Simulation summary

Compound  Space group  Functional  Hole mass (along b) [m_e]  Hole mass (at 21° from c) [m_e]  Hole mass (at 20° from [101]) [m_e]
Mo2CoCsO8  C2/m, no. 12  r²SCAN+U  1.6  28  36